Formula  Case  Theory  Remark  Result
AlMe2Cl adsorbed on bare Si(100), with buckled dimers (p(2×2))  coverage 0.85 per nm², reacted: split into AlCH3Cl (on Si) and CH3 (on Si), 1 Al-C bond opened  rev-vdW-DF2//r2SCAN+rVV10  the same calculation in r2SCAN+rVV10 missed its lab check; counts from the monomer, though the vapour can be largely dimers; other products may be lower  reactive adsorption energy from the gas (negative if exothermic) -2.54 eV
a single Ti adatom on bare TiC(100)  -  r2SCAN+rVV10  -  distance to the nearest C atom (at its lowest site) 2.08 Å; height above the clean surface's outermost atom (at its lowest site) 1.73 Å; Bader charge (at its lowest site) 1.06 e; magnitude of its Hirshfeld spin moment (at its lowest site) 1.45 μB